Computed values

the gas-phase dissociation WSF3⁻ → WF3 + S⁻
functional: ωB97M-V//ωB97X-D3(BJ)
remark: not checked against measurements; a ground state's spin is unsure
0 K dissociation energy: 5.08 eV